Within r2SCAN, an O atom (bonded to 1 Ga and 2 Zn; 3.56 Å from the defect) at an O vacancy (charge +2; the missing O was bonded to 2 In and 1 Zn; nearest metals In at 2.0 Å, In at 2.1 Å, Zn at 2.8 Å, Zn at 3.5 Å and Ga at 3.6 Å) in InGaZnO4 in the amorphous state (remark: not checked against measurements; a learned potential made the glass; includes a lasting rearrangement of the glass; without the cell's charged background, about 0.2 eV higher per unit of positive charge; with the core hole its sign may differ) is found to have an O 1s XPS binding energy shift (initial-state approximation) referenced to the mean of all O sites in the defect-free film of -0.11 eV and an initial-state O 1s core-level binding energy shift relative to the same atom in the defect-free structure of 0.44 eV.